Simulation summary

According to RPBE//rev-vdW-DF2, AlBr$_3$* on Al/Sc-terminated Al$_3$Sc(111) (remark: the same calculation in rev-vdW-DF2 missed its lab check) has an E$_{ad}$ (negative = bound) of -1.05 eV and a formation energy, ΔE$_{form}$, using solid Al, HBr gas and H$_2$ gas as references of -3.97 eV. At the transition-state theory on rev-vdW-DF2//r2SCAN+rVV10 level, the reaction HfCp2Cl2 → Hf(C5H5)Cl2* + C5H5* (HfCp2Cl2 = dichlorobis(cyclopentadienyl)hafnium) on bare Cu(111) (0.88 nm² cell, gas at 10 Pa) (remark: this method missed its lab check on sticking probabilities; a higher saddle may lie on the way; crowded by its periodic images; the saddle covers only part of the step) shows an E$_a$(from adsorbed state, 250 °C) in the Arrhenius rate law of 1.05 eV, a log10 of the surface reaction rate constant relative to the adsorbed state, k in s⁻¹, T = 250 °C of 2.3, a log k$_b$ (base 10, backward reaction, s⁻¹) at 250 °C of 2.9 and a lg(r$_f$ / s⁻¹) per site, reverse reaction excluded, T = 250 °C of -4.5. According to transition-state theory on ωB97M-V//r2SCAN+rVV10, the reaction C5H15N2Si* + H* → CH4 + C4H12N2Si* at a full inhibitor layer of tris(dimethylamino)(methyl)silane (bound by SiMe(NMe2)3 + H* → SiC5H15N2* + C2H7N; 1.4 per nm²) on amorphous SiO$_2$ with 4.1 OH per 100 Å² of surface (1.45 nm² cell) (remark: r2SCAN+rVV10 missed its lab check on layers' densities and losses; one patch of a glass that a learned potential made; the slab has a lower form) has an E$_A$ (Arrhenius) for volatile product desorption at 250 °C of 0.07 eV and a log10 k$_{des}$ (k$_{des}$ in s⁻¹) for the gaseous product at 250 °C of 11.6. According to ωB97M-V//r2SCAN+rVV10, the etch reaction YF3(s) + HI(g) → YF2I(g) + HF(g) of crystalline YF$_3$ in Pnma (remark: only r2SCAN+rVV10 has a lab check's verdict) has a total reaction energy per atom removed of 4.83 eV. At the HISS level, Re substituting for Si in 4H-SiC (on the hexagonal site of Si, net spin 1 μB at charge 0 and 0 μB at charge -1) (remark: such barriers missed their lab check, and real ones can be far lower) shows a classical e⁻ capture barrier (CCD curve crossing, q$_{initial}$ = 0) of 0.16 eV and a non-radiative electron-capture barrier by Marcus theory, starting from charge state 0 of 0.14 eV. At the transition-state theory on r2SCAN+rVV10 level, butanal adsorbed on bare C54-TiSi2(001) (1.57 nm² cell) (remark: not checked against measurements; the adsorbed molecule has a nearly broken bond; the slab has a lower form) shows an Arrhenius E$_{des}$ for intact molecular desorption at 250 °C of 2.37 eV, a log10 of the pre-exponential factor for molecular desorption in s⁻¹ at 250 °C of 18.8, a lg(k$_{des}$/s⁻¹), molecular desorption, T = 150 °C of -9.5, a lg(k$_{des}$/s⁻¹), molecular desorption, T = 250 °C of -4.0, a lg(k$_{des}$/s⁻¹), molecular desorption, T = 350 °C of -0.4 and a lg(k$_{des}$/s⁻¹), molecular desorption, T = 450 °C of 2.2. According to ωB97M-V//ωB97X-D3(BJ), gaseous Al(tBu) (name: (tert-butyl)aluminium) has a 2S+1 (ground state) of 1. According to harmonic transition-state theory on optB88-vdW//rev-vdW-DF2, the reaction MoCp(CO)2(NO)* → Mo(cyclo[CCHCHCHCH])(CO)2(NO)* + H* on Mo(111) (remark: the same calculation in rev-vdW-DF2 missed its lab check on barriers; the barrier may be too low, as DFT didn't follow the whole path; it probably has a faster way to split) has a 200 °C forward rate constant, log10(k/s⁻¹) of 4.6, a 300 °C forward rate constant, log10(k/s⁻¹) of 6.3, a 400 °C forward rate constant, log10(k/s⁻¹) of 7.4, a log10 k$_b$ (s⁻¹ per site, unit coverages) at 300 °C of 9.4 and a log₁₀ of the surface reaction probability per collision from the gas phase at 300 °C of 0.0.